Simulation summary

a-InGaZnO (In:Ga:Zn = 2:1:2), Zn atom (neighbours O at 2.03, 2.04, 2.21 and 2.40 Å; H at 1.58 Å; nearest metal Zn at 2.68 Å; 1.58 Å from the defect) at two interstitial H from a split H2 (charge 0; as one H on metal and a hydroxyl; the metals nearest to either H are Zn at 1.6 Å, In at 2.7 Å, In at 2.8 Å, Zn at 2.8 Å and In at 3.1 Å) by LAK on r2SCAN geometries (remark: such values missed their lab check; a learned potential made the glass) -> C_Q (e²qQ/h) of ⁶⁷Zn -31.1 MHz, quadrupole asymmetry parameter η 0.65
non-crystalline Ga-Zn oxide of metal composition Ga:Zn = 1:1, Zn atom (with a share of the trapped electrons; neighbours O at 1.92, 2.04 and 2.14 Å; nearest metal Ga at 2.35 Å; 2.36 Å from the defect) at an O vacancy holding one H (charge -1; as H on metal; the missing O was bonded to 2 Ga and 1 Zn; nearest metals Ga at 1.8 Å, Ga at 1.8 Å, Zn at 2.4 Å, Zn at 3.0 Å and Zn at 3.3 Å) by r²SCAN (remark: such values missed their lab check; a learned potential made the glass; metals trap two of the electrons) -> C_Q (e²qQ/h) of ⁶⁷Zn -21.7 MHz, quadrupole asymmetry parameter η 0.73